Computed values

## R-3m RbHoS2(0001) on Fd-3m Ge(100), fit 2
r²SCAN+rVV10 results
W$_{sep}$: 0.401 J m⁻²
shortest interatomic distance across the interface: 3.56 Å
dipole-induced potential shift at the interface: -3.31 eV